{"formula": "beta-lithium aluminide", "sg": "Fd-3m, cubic", "case": "+0.75% biaxial strain in the (110) plane", "xc": "PET-MAD-S 1.6 (machine-learned potential)", "E(ε) − E(0) [meV atom⁻¹]": 0.587, "mean biaxial stress (tension positive) [GPa]": 0.828}
{"formula": "Si3Ge3N8", "sg": "R-3m", "case": "on the lattice of Zr3Si3N8", "xc": "r2SCAN meta-GGA", "computed smallest direct gap [eV]": 1.293}